Simulation summary

Compound & System & Method & Remark & Result \\
\hline
β-Si$_3$N$_4$(10-10) after N → 3 F substitution at 3.0 sites/nm² on the clean surface & periodic surface cell, 1.32 nm² in area & r2SCAN+rVV10 & a rebuilt layer, which a real surface needn't reach; from a provisional projection & pre-modification mean ICOHP of the back bonds to N that survive, at surface Si that becomes bonded to 1 added F -8.02 eV; ⟨ICOHP⟩ of intact Si–N backbonds, after modification, surface Si with 1 added F -8.46 eV \\
GaN(0001), with OH on three in four of the top Ga atoms and H2O on the rest, after adsorbing 5.7 HCl per nm² & 1.05 nm² cell & r2SCAN+rVV10 & a rebuilt layer, which a real surface needn't reach; from a provisional projection; the polar slab has an unscreened field; the starting surface has a lower form & pre-modification mean ICOHP of the back bonds to N that survive, at surface Ga that becomes bonded to 1 added Cl -5.61 eV; ⟨ICOHP⟩ of intact Ga–N backbonds, after modification, surface Ga with 1 added Cl -5.59 eV \\
AlN(10-10), with one F on each top Al and one H on each top N, after replacing 4.3 N per nm² by 3 F each & periodic surface cell, 0.93 nm² in area & r2SCAN+rVV10 & a rebuilt layer, which a real surface needn't reach; from a provisional projection & avg. ICOHP(Al–N) before modification (intact back bonds, lifted surface Al bound to 2 added F) -5.60 eV; avg. intact Al-N back-bond ICOHP (after modification, lifted surface Al bonded to 2 added F) -4.84 eV \\